Relaxed structures from a DFT study of interstitial O near the interface of amorphous HfO2 on amorphous InGaZnO4

They can include metastable forms and reference structures, such as a clean host or a free molecule. Learned potentials proposed many of the starting structures, and made any amorphous part.

A periodic cell (Ga20Hf40In20O161Zn20), relaxed in r2SCAN:
261
Lattice="11 0 0 0 11 0 0 0 26.3517" pbc="T T T"
O 7.872 1.04 0.064
O 6.05 8.396 0.113
In 1.726 9.311 0.24
O 4.379 5.704 0.448
O 5.182 0.085 0.468
Ga 0.871 4.346 0.721
O 3.436 8.262 0.677
In 9.523 2.172 0.889
O 10.376 5.6 0.895
Zn 5.231 2.023 0.999
O 0.209 7.965 1.128
O 7.619 9.778 1.544
Zn 6.977 7.498 1.596
O 7.178 5.428 1.697
In 4.84 9.566 1.822
O 0.741 10.297 1.849
In 1.876 1.045 1.905
In 9.692 9.572 1.857
O 0.759 2.852 1.99
O 1.84 5.373 1.992
Zn 7.264 0.601 2.065
O 3.656 2.151 2.196
Ga 8.991 5.517 2.241
In 3.636 6.602 2.215
O 6.629 2.429 2.344
O 8.786 7.461 2.303
Ga 0.648 6.775 2.48
O 9.259 0.86 2.637
O 9.223 3.667 2.643
O 5.36 7.75 2.786
O 3.197 10.442 2.83
Zn 2.938 3.771 2.889
Zn 6.182 4.209 2.902
O 1.98 7.832 3.14
O 5.837 10.867 3.392
O 4.497 4.879 3.46
O 10.455 5.938 3.649
Ga 1.608 9.622 3.576
Zn 4.216 0.934 3.715
Zn 8.14 2.453 3.84
In 0.098 3.853 3.791
O 10.33 9.303 3.925
O 1.225 0.627 4.09
O 7.666 5.998 4.524
In 9.12 7.616 4.513
In 10.188 0.393 4.583
O 1.988 3.996 4.582
In 5.789 7.196 4.753
Ga 6.831 10.391 4.834
O 3.671 6.827 4.942
O 6.755 3.277 5.009
O 7.29 8.665 4.988
O 8.158 0.697 5.208
O 10.181 2.641 5.185
O 3.726 1.734 5.391
O 2.052 9.439 5.441
In 3.644 4.81 5.537
Ga 7.258 4.811 5.871
In 2.011 0.635 6.093
Zn 5.416 2.172 6.055
Ga 2.991 8.012 6.122
O 5.962 0.102 6.314
O 5.635 5.602 6.3
O 9.914 7.535 6.47
O 10.952 10.77 6.482
O 4.75 8.482 6.699
Zn 0.388 8.823 6.737
Ga 10.617 3.063 6.928
Ga 7.729 0.994 7.065
O 0.071 4.778 7.384
O 8.336 4.879 7.366
O 1.816 7.439 7.4
Ga 4.869 10.154 7.46
O 0.982 1.939 7.603
O 3.276 4.499 7.554
Ga 9.746 6.095 7.553
O 6.454 2.26 7.688
Zn 5.566 6.971 7.693
O 3.136 10.735 7.714
O 9.18 2.178 7.758
O 8.46 10.601 8.02
Zn 1.733 5.608 8.068
In 10.387 0.407 8.437
O 7.211 7.253 8.637
O 0.595 9.557 8.79
In 7.786 3.473 8.916
O 5.758 10.412 9.023
Zn 1.983 2.298 9.167
Ga 4.191 4.534 9.235
O 4.509 6.457 9.211
In 7.566 9.182 9.192
O 10.232 6.635 9.299
Ga 2.374 10.006 9.264
Zn 5.486 1.41 9.412
O 3.903 2.679 9.52
Ga 10.861 8.309 9.947
O 6.075 4.481 9.975
O 3.642 8.934 10.043
O 2.415 5.383 10.072
O 2.099 0.469 10.293
O 7.158 1.968 10.271
O 10.067 0.937 10.41
In 6.323 6.597 10.519
Ga 3.18 7.132 10.473
O 9.27 9.027 10.521
O 8.988 3.951 10.597
Ga 9.615 5.673 10.778
O 1.327 2.778 10.948
O 1.379 7.861 10.916
O 6.53 8.76 11.032
Ga 4.986 9.856 11.079
O 5.026 0.693 11.244
In 8.281 0.649 11.361
In 3.364 1.862 11.54
Zn 0.603 0.526 11.56
Ga 1.718 4.435 11.629
O 8.155 6.419 11.584
Zn 6.792 3.351 11.701
O 4.533 6.762 11.841
O 10.995 5.165 11.873
O 3.485 3.936 12.139
In 9.93 3.183 12.424
In 8.577 8.451 12.481
O 0.179 9.855 12.513
Ga 1 8.202 12.733
O 4.48 9.53 12.83
O 7.956 2.163 12.887
Ga 4.456 5.255 12.868
O 7.998 10.484 13.005
O 6.172 4.531 13.129
O 10.816 1.486 13.2
O 10.349 7.384 13.196
O 2.711 1.067 13.333
O 1.965 6.591 13.367
O 1.139 3.877 13.595
Zn 5.617 8.279 13.572
Zn 7.783 5.761 13.671
O 7.295 7.601 13.846
O 9.393 4.561 13.966
Zn 10.359 10.634 14.01
Hf 0.207 5.703 14.111
O 2.288 8.924 14.1
Zn 3.567 10.515 14.152
Hf 1.442 2.103 14.474
Hf 7.44 0.947 14.611
O 4.236 5.535 14.703
O 1.184 8.55 15.04
O 5.663 2.255 15.077
Hf 2.953 7.144 15.218
Hf 5.649 4.239 15.386
O 4.717 8.171 15.353
O 9 10.874 15.37
O 0.698 0.288 15.557
O 7.339 5.175 15.641
O 8.442 2.342 15.724
O 6.112 10.817 15.723
O 1.657 5.642 15.824
O 2.889 2.616 15.859
O 0.102 2.775 15.939
O 10.194 6.021 15.897
O 3.393 10.724 16.066
Hf 9.176 4.272 16.179
Hf 4.533 1.276 16.547
Hf 10 1.168 16.576
Hf 5.816 9.04 16.796
Hf 1.213 9.753 16.864
O 7.492 8.044 16.954
O 2.422 7.872 17.158
O 10.771 8.239 17.239
O 5.388 4.282 17.332
Hf 0.606 6.397 17.435
Hf 1.769 3.353 17.485
O 10.883 4.34 17.641
O 10.488 10.613 17.854
O 8.305 4.628 17.951
O 5.086 7.407 17.952
O 5.858 1.468 18.057
Hf 6.725 6.105 18.158
Hf 9.001 8.733 18.194
O 9.335 1.986 18.308
O 3.477 2.288 18.279
O 2.289 10.285 18.396
O 2.106 5.147 18.56
O 5.105 9.921 18.552
O 7.96 10.413 18.587
O 1.036 1.986 18.673
Hf 3.543 8.495 19.029
Hf 5.219 3.221 19.163
O 8.094 7.173 19.229
Hf 9.827 3.801 19.303
O 10.581 6.112 19.329
Hf 9.651 0.441 19.667
Hf 2.564 0.858 19.715
O 5.829 5.285 19.708
O 1.655 7.785 19.71
Hf 6.303 0.251 19.771
O 9.961 8.921 20.014
O 6.839 2.502 20.177
O 4.556 1.274 20.393
Hf 1.381 5.772 20.38
O 8.622 4.782 20.54
O 0.494 0.176 20.627
O 0.424 4.035 20.73
O 4.255 7.589 20.679
O 2.984 9.929 20.653
O 9.671 2.225 20.775
O 4.158 3.825 20.799
Hf 9.259 6.686 20.931
O 8.102 0.178 20.953
Hf 0.786 9.127 21.071
O 2.263 2.001 21.413
O 5.982 9.915 21.461
Hf 4.671 5.713 21.601
Hf 7.546 3.532 21.746
O 0.16 7.015 21.768
Hf 0.369 2.248 21.885
O 7.902 7.819 21.876
O 2.545 5.921 21.997
Hf 4.125 2.334 22.337
O 6.514 5.194 22.29
Hf 4.175 9.22 22.269
Hf 7.896 9.769 22.409
O 2.074 8.677 22.628
O 10.073 9.545 22.589
O 4.025 0.222 22.852
O 6.161 2.417 22.884
O 8.958 5.631 22.87
O 5.088 7.375 23.107
O 4.152 4.285 23.222
O 8.712 2.89 23.279
O 0.599 0.816 23.461
O 0.404 3.403 23.53
Hf 1.528 6.946 23.462
Hf 7.245 6.712 23.57
O 8.51 0.11 24.023
O 7.255 8.752 24.129
O 3.26 2.119 24.31
Hf 9.684 4.419 24.364
Hf 10.394 10.417 24.388
O 3.958 9.259 24.521
O 6.116 0.297 24.568
Hf 7.305 1.984 24.587
O 0.092 6.016 24.618
O 2.95 6.326 24.714
Hf 4.117 0.235 24.876
O 5.89 5.825 24.896
O 0.602 8.625 24.897
Hf 1.197 2.062 25.01
Hf 3.999 4.341 25.189
O 8.484 6.334 25.271
Hf 4.578 7.407 25.324
O 8.239 3.589 25.638
O 5.569 3.057 25.733
Hf 7.261 10.017 25.797
O 10.786 0.811 25.931
O 10.744 3.345 25.931
Hf 10.147 7.272 25.879
O 9.293 9.251 25.92
O 2.258 3.685 26.021
O 2.372 0.38 26.116
Zn 6.848 4.816 26.254

A periodic cell (Ga20Hf40In20O161Zn20), relaxed in r2SCAN:
261
Lattice="11 0 0 0 11 0 0 0 26.3517" pbc="T T T"
O 7.842 1.048 0.063
O 6.034 8.4 0.12
In 1.717 9.316 0.234
O 4.367 5.708 0.448
O 5.168 0.083 0.46
Ga 0.864 4.347 0.721
O 3.425 8.265 0.679
In 9.498 2.182 0.881
O 10.371 5.606 0.902
Zn 5.229 2.021 0.994
O 0.207 7.97 1.124
O 7.615 9.782 1.544
Zn 6.978 7.516 1.605
O 7.174 5.439 1.705
In 4.834 9.568 1.821
O 0.741 10.302 1.85
In 1.875 1.05 1.903
In 9.691 9.579 1.86
O 0.76 2.857 1.991
O 1.838 5.374 1.992
Zn 7.26 0.602 2.073
O 3.655 2.157 2.192
In 3.636 6.604 2.221
O 6.62 2.429 2.346
Ga 8.987 5.525 2.253
O 8.788 7.47 2.308
Ga 0.648 6.778 2.475
O 9.254 0.871 2.641
O 9.222 3.674 2.646
O 5.358 7.755 2.793
O 3.199 10.452 2.829
Zn 2.939 3.775 2.894
Zn 6.183 4.21 2.9
O 1.98 7.832 3.143
O 5.841 10.867 3.401
O 4.501 4.878 3.465
Ga 1.615 9.624 3.577
Zn 4.225 0.946 3.709
O 10.459 5.943 3.651
Zn 8.149 2.453 3.839
In 0.103 3.858 3.79
O 10.336 9.31 3.927
O 1.234 0.63 4.093
O 7.681 5.999 4.525
In 9.134 7.621 4.521
In 10.202 0.395 4.592
O 1.993 4.002 4.59
In 5.801 7.191 4.756
Ga 6.841 10.389 4.839
O 3.684 6.822 4.948
O 6.778 3.276 5.018
O 7.301 8.663 4.99
O 8.176 0.687 5.218
O 10.2 2.645 5.192
O 3.75 1.746 5.39
O 2.081 9.445 5.438
In 3.655 4.805 5.547
Ga 7.282 4.813 5.877
In 2.038 0.632 6.088
Zn 5.443 2.165 6.061
Ga 3.012 8.016 6.123
O 5.986 0.095 6.33
O 5.656 5.6 6.309
O 9.932 7.539 6.474
O 10.979 10.76 6.492
O 4.775 8.471 6.709
Zn 0.408 8.817 6.766
Ga 10.647 3.069 6.933
Ga 7.759 0.982 7.076
O 0.095 4.781 7.41
O 8.368 4.886 7.368
O 1.838 7.445 7.401
Ga 4.898 10.139 7.475
O 1.014 1.939 7.598
O 3.293 4.502 7.569
Ga 9.778 6.109 7.572
O 6.487 2.253 7.694
Zn 5.593 6.966 7.71
O 3.169 10.74 7.708
O 9.213 2.169 7.757
O 8.493 10.596 8.045
Zn 1.757 5.622 8.088
In 10.426 0.407 8.442
O 7.253 7.245 8.646
O 0.625 9.549 8.823
In 7.826 3.469 8.912
O 5.795 10.401 9.038
Zn 2.039 2.295 9.149
Ga 4.226 4.532 9.243
O 4.553 6.44 9.237
In 7.628 9.166 9.219
O 10.303 6.676 9.31
Ga 2.405 10.002 9.253
Zn 5.535 1.404 9.414
O 3.954 2.674 9.517
O 6.124 4.464 9.987
O 3.689 8.911 9.971
O 2.433 5.407 10.088
Ga 10.944 8.33 10.051
O 2.16 0.469 10.284
O 7.216 1.949 10.266
O 10.111 0.933 10.413
O 9.074 3.959 10.547
In 6.375 6.581 10.527
Ga 3.206 7.145 10.512
O 9.325 9.033 10.582
Ga 9.674 5.683 10.754
O 1.365 2.77 10.928
O 1.452 7.918 11.045
O 6.565 8.751 11.038
Ga 5.015 9.846 11.026
O 5.086 0.683 11.263
In 8.329 0.62 11.361
In 3.411 1.841 11.537
Zn 0.663 0.581 11.559
Ga 1.743 4.423 11.619
O 8.221 6.416 11.588
Zn 6.779 3.296 11.691
O 0.033 5.203 11.883
O 4.586 6.743 11.852
O 3.533 3.917 12.101
In 9.911 3.201 12.398
In 8.639 8.429 12.531
O 0.3 9.93 12.568
O 4.404 9.433 12.729
Ga 4.511 5.216 12.845
O 7.97 2.144 12.88
Ga 1.114 8.31 12.928
O 8.085 10.472 13.025
O 6.219 4.498 13.111
O 10.826 1.538 13.184
O 2.705 1.034 13.313
O 10.442 7.456 13.293
O 2.034 6.656 13.422
Zn 5.611 8.242 13.485
O 1.223 3.919 13.56
Zn 7.808 5.744 13.659
O 7.293 7.58 13.825
O 9.428 4.563 13.951
Zn 3.421 10.362 14.026
Zn 10.337 10.678 13.993
Hf 0.239 5.709 14.105
Hf 1.461 2.139 14.435
Hf 7.48 0.952 14.622
O 2.095 8.897 14.563
O 4.292 5.499 14.674
O 5.699 2.253 15.07
Hf 3.033 7.098 15.22
O 4.768 8.164 15.303
Hf 5.695 4.23 15.384
O 9.029 10.898 15.386
O 0.733 0.35 15.519
O 7.376 5.164 15.613
O 8.476 2.334 15.729
O 6.137 10.837 15.743
O 2.918 2.59 15.835
O 1.695 5.611 15.802
O 0.14 2.801 15.912
O 10.225 5.968 15.891
O 0.025 8.462 16.041
O 3.455 10.696 15.993
Hf 9.193 4.247 16.185
Hf 4.577 1.281 16.521
Hf 1.591 9.789 16.518
Hf 10.056 1.144 16.617
Hf 5.794 9.054 16.781
O 7.476 8.079 16.949
O 2.44 7.847 17.092
O 5.391 4.286 17.323
Hf 1.761 3.318 17.445
Hf 0.636 6.335 17.405
O 10.686 8.155 17.432
O 10.888 4.324 17.648
O 8.3 4.67 17.939
O 5.061 7.412 17.931
O 10.287 10.591 17.899
O 5.83 1.492 18.053
Hf 6.694 6.108 18.174
O 9.316 2.052 18.299
O 3.445 2.296 18.273
Hf 8.883 8.806 18.253
O 2.263 10.261 18.315
O 1 1.881 18.534
O 2.089 5.139 18.539
O 5.047 9.937 18.53
O 7.829 10.442 18.655
Hf 3.509 8.498 19.018
Hf 5.17 3.23 19.161
Hf 9.793 3.86 19.314
O 10.555 6.08 19.334
O 8.011 7.195 19.252
Hf 9.577 0.512 19.653
Hf 2.507 0.826 19.66
O 5.782 5.285 19.707
O 1.632 7.767 19.684
Hf 6.242 0.265 19.812
O 9.903 8.806 20.049
O 6.786 2.503 20.179
O 4.494 1.279 20.378
Hf 1.36 5.765 20.375
O 8.57 4.816 20.546
O 0.416 0.171 20.597
O 2.928 9.928 20.618
O 0.434 4.007 20.7
O 4.229 7.602 20.674
O 9.617 2.283 20.786
O 4.105 3.834 20.796
Hf 9.233 6.728 20.924
O 8.063 0.209 20.989
Hf 0.743 9.115 21.042
O 2.213 1.975 21.372
O 5.941 9.92 21.462
Hf 4.642 5.717 21.606
Hf 7.517 3.53 21.741
O 0.147 7.006 21.765
Hf 0.334 2.242 21.88
O 7.858 7.83 21.886
O 2.522 5.931 21.995
Hf 4.075 2.332 22.317
O 6.485 5.194 22.293
Hf 4.132 9.215 22.261
Hf 7.867 9.781 22.423
O 2.034 8.688 22.604
O 10.037 9.542 22.588
O 3.986 0.216 22.838
O 6.117 2.417 22.872
O 8.939 5.65 22.878
O 5.055 7.382 23.103
O 4.119 4.287 23.218
O 8.663 2.904 23.292
O 0.572 0.815 23.455
O 0.369 3.402 23.519
Hf 1.503 6.957 23.461
Hf 7.225 6.715 23.567
O 8.487 0.105 24.036
O 7.226 8.752 24.14
O 3.222 2.113 24.288
Hf 9.658 4.426 24.366
Hf 10.372 10.415 24.386
O 3.921 9.261 24.516
O 6.091 0.296 24.555
Hf 7.254 2.002 24.593
O 0.07 6.02 24.616
O 2.929 6.336 24.714
Hf 4.093 0.239 24.863
O 5.866 5.827 24.892
O 0.587 8.626 24.893
Hf 1.172 2.064 25.003
Hf 3.985 4.351 25.185
O 8.462 6.331 25.284
Hf 4.559 7.416 25.325
O 5.546 3.046 25.714
O 8.22 3.594 25.655
Hf 7.243 10.025 25.797
O 10.763 0.815 25.928
O 10.729 3.353 25.93
Hf 10.132 7.273 25.885
O 9.279 9.249 25.922
O 2.244 3.686 26.011
O 2.355 0.388 26.111
Zn 6.855 4.858 26.253

A periodic cell (Ga20Hf40In20O161Zn20), relaxed in r2SCAN:
261
Lattice="11 0 0 0 11 0 0 0 26.3517" pbc="T T T"
O 7.897 1.068 0.055
O 6.065 8.408 0.1
In 1.724 9.325 0.238
O 4.385 5.721 0.433
O 5.194 0.102 0.467
Ga 0.867 4.35 0.703
O 3.447 8.283 0.667
In 9.57 2.147 0.911
O 10.38 5.61 0.891
Zn 5.245 2.041 0.996
O 0.207 7.978 1.123
O 7.644 9.796 1.525
Zn 6.997 7.521 1.592
O 7.194 5.442 1.692
In 4.852 9.585 1.82
In 1.894 1.06 1.903
In 9.704 9.557 1.881
O 0.75 10.309 1.86
O 0.741 2.849 1.969
O 1.852 5.378 1.97
Zn 7.28 0.613 2.068
O 3.663 2.182 2.19
In 3.651 6.62 2.202
Ga 9.005 5.535 2.256
O 8.793 7.477 2.333
O 6.619 2.429 2.377
Ga 0.665 6.781 2.47
O 9.264 0.871 2.67
O 9.23 3.68 2.652
O 5.376 7.768 2.78
O 3.212 10.482 2.818
Zn 2.96 3.803 2.886
Zn 6.213 4.226 2.91
O 1.999 7.843 3.124
O 5.861 10.87 3.405
O 4.524 4.907 3.459
O 10.479 5.951 3.65
Ga 1.637 9.637 3.575
Zn 4.257 0.969 3.707
In 0.11 3.853 3.79
Zn 8.158 2.469 3.864
O 10.347 9.31 3.947
O 1.217 0.674 4.095
O 7.703 6.011 4.548
In 10.205 0.387 4.627
O 2.002 4.043 4.572
In 9.16 7.618 4.569
In 5.82 7.212 4.747
Ga 6.849 10.409 4.86
O 6.798 3.311 5.048
O 3.698 6.859 4.952
O 7.316 8.682 5.001
O 8.186 0.71 5.245
O 10.204 2.694 5.232
O 3.761 1.785 5.378
O 2.143 9.512 5.401
In 3.678 4.837 5.526
Ga 7.303 4.845 5.923
In 2.037 0.673 6.073
Zn 5.44 2.211 6.083
Ga 3.018 8.072 6.106
O 5.978 0.136 6.333
O 5.668 5.643 6.317
O 9.907 7.552 6.547
O 0.006 10.736 6.534
O 4.778 8.519 6.713
Zn 0.367 8.81 6.921
Ga 10.631 3.157 6.973
Ga 7.732 1.028 7.098
O 1.852 7.514 7.406
O 3.286 4.513 7.534
O 8.337 4.95 7.453
Ga 4.873 10.188 7.476
O 1.001 1.993 7.587
O 0.028 4.857 7.559
O 6.471 2.298 7.724
Zn 5.607 7.024 7.702
O 3.135 10.776 7.696
O 9.198 2.223 7.774
Ga 9.707 6.221 7.772
Zn 1.75 5.662 8.037
O 8.461 10.639 8.065
In 10.399 0.457 8.434
O 7.24 7.307 8.692
In 7.843 3.496 8.968
O 0.541 9.604 8.984
O 5.751 10.452 9.048
Zn 2.051 2.306 9.136
Ga 4.223 4.547 9.201
O 4.548 6.458 9.205
Ga 2.353 10.04 9.229
In 7.541 9.241 9.259
Zn 5.52 1.424 9.475
O 10.173 6.889 9.484
O 3.948 2.709 9.564
O 3.633 8.923 9.901
O 6.109 4.49 9.996
O 2.453 5.364 10.01
O 2.195 0.53 10.254
O 7.197 1.979 10.302
O 10.101 1.024 10.395
Ga 3.181 7.136 10.426
In 6.344 6.564 10.534
Ga 10.892 8.677 10.5
O 9.02 4.065 10.677
O 9.102 9.282 10.756
O 1.298 2.791 10.915
Ga 9.656 5.8 10.878
O 1.484 7.76 11.051
O 6.354 8.728 11.067
Ga 4.824 9.853 11.084
O 5.014 0.659 11.32
In 8.359 0.649 11.381
Zn 0.677 0.668 11.504
Ga 1.701 4.462 11.513
In 3.381 1.872 11.587
Zn 6.848 3.358 11.718
O 8.168 6.522 11.7
O 4.514 6.691 11.834
O 0.084 5.3 11.944
O 3.386 3.928 12.207
O 0.434 9.788 12.181
In 9.95 3.188 12.473
In 8.083 8.594 12.57
O 3.919 9.314 12.673
O 8.019 2.201 12.886
Ga 4.431 5.204 12.9
Ga 1.412 8.3 12.884
O 7.519 10.608 12.938
O 6.155 4.492 13.133
O 10.762 1.367 13.155
O 2.65 0.978 13.316
O 10.61 7.49 13.256
Zn 5.196 8.093 13.378
O 2.11 6.586 13.498
O 1.02 3.76 13.614
Zn 7.75 5.801 13.697
O 6.89 7.521 13.843
Zn 10.42 10.406 13.89
O 9.396 4.622 13.958
O 9.758 8.47 13.962
Hf 0.317 5.608 14.168
Zn 3.309 10.303 14.191
Hf 1.385 1.982 14.485
Hf 7.327 0.956 14.552
O 4.303 5.515 14.745
O 1.84 8.796 14.72
O 5.576 2.24 15.031
O 8.903 10.888 15.203
Hf 3.001 7.074 15.341
O 4.608 8.286 15.296
O 0.59 0.193 15.439
Hf 5.706 4.211 15.381
O 8.348 2.365 15.703
O 7.364 5.204 15.662
O 6.024 10.823 15.728
O 2.812 2.563 15.841
O 0.029 2.692 15.936
O 1.678 5.54 15.867
O 10.235 5.985 15.877
O 3.273 10.742 16.062
Hf 9.176 4.227 16.168
Hf 9.889 1.088 16.483
Hf 4.495 1.248 16.517
Hf 5.822 9.014 16.744
Hf 1.258 9.692 16.728
O 7.489 8 16.915
O 2.346 7.815 17.152
O 10.775 8.211 17.151
O 5.391 4.25 17.314
Hf 1.742 3.324 17.476
Hf 0.574 6.367 17.455
O 10.864 4.305 17.627
O 5.045 7.368 17.846
O 10.458 10.577 17.756
O 8.302 4.592 17.941
O 5.835 1.452 18.025
Hf 6.736 6.077 18.113
Hf 9.011 8.709 18.133
O 9.312 1.937 18.256
O 3.456 2.262 18.252
O 2.208 10.24 18.351
O 5.091 9.889 18.495
O 7.942 10.375 18.51
O 2.092 5.111 18.565
O 1.015 1.989 18.707
Hf 3.53 8.477 19.009
Hf 5.207 3.196 19.141
O 8.099 7.149 19.194
Hf 9.812 3.728 19.279
O 10.578 6.11 19.307
Hf 9.675 0.389 19.602
Hf 6.303 0.231 19.723
Hf 2.547 0.828 19.682
O 5.828 5.274 19.672
O 1.66 7.75 19.7
O 9.97 8.947 19.95
O 6.833 2.485 20.152
O 4.551 1.256 20.36
Hf 1.371 5.741 20.38
O 8.631 4.741 20.523
O 0.513 0.145 20.599
O 4.271 7.576 20.636
O 3.004 9.909 20.601
O 9.69 2.162 20.728
O 0.394 4.02 20.727
O 4.158 3.814 20.782
O 8.107 0.139 20.879
Hf 9.246 6.649 20.907
Hf 0.78 9.105 21.034
O 2.263 1.979 21.384
O 5.982 9.91 21.428
Hf 4.67 5.706 21.575
Hf 7.52 3.525 21.726
O 0.147 7.006 21.745
O 7.911 7.816 21.846
Hf 0.367 2.217 21.858
O 2.546 5.92 21.982
Hf 4.183 9.218 22.246
Hf 4.119 2.321 22.315
O 6.511 5.2 22.265
Hf 7.904 9.768 22.374
O 2.077 8.676 22.592
O 10.075 9.539 22.559
O 4.033 0.215 22.834
O 8.948 5.629 22.85
O 6.154 2.413 22.872
O 5.087 7.38 23.078
O 8.719 2.875 23.229
O 4.15 4.28 23.205
O 0.607 0.803 23.443
Hf 1.53 6.954 23.448
O 0.402 3.382 23.508
Hf 7.242 6.724 23.552
O 8.515 0.11 23.998
O 7.247 8.765 24.098
O 3.256 2.109 24.288
Hf 9.69 4.409 24.324
Hf 10.398 10.407 24.365
O 3.964 9.263 24.502
O 6.123 0.309 24.569
Hf 7.317 1.993 24.569
O 0.092 6.011 24.595
O 2.954 6.34 24.698
Hf 4.126 0.238 24.866
O 5.888 5.836 24.876
O 0.616 8.621 24.882
Hf 1.198 2.059 24.99
Hf 4.003 4.35 25.172
O 8.481 6.372 25.251
Hf 4.583 7.421 25.314
O 8.218 3.628 25.566
O 5.565 3.069 25.727
Hf 7.28 10.025 25.78
O 10.8 0.797 25.914
O 10.73 3.341 25.917
Hf 10.155 7.271 25.862
O 9.301 9.248 25.893
O 2.252 3.693 25.994
O 2.384 0.384 26.112
Zn 6.855 4.844 26.244
